Q: What does DFT-PBEsol give for Co4Al3Si (R3) (-0.8% isotropic strain within the (0001) plane) (remark: doubtful)?
A: The energy relative to the unstrained cell is 1.526 meV/atom and the mean in-plane stress, positive in tension is -2.820 GPa.

Q: What does DFT-PBE give for ordered Ge0.25Si0.75O2 (P2/m) (-3.6% axial strain along [100] at fixed cross-section)?
A: The energy relative to the unstrained cell is 13.62 meV/atom and the uniaxial stress, positive in tension is -14.17 GPa.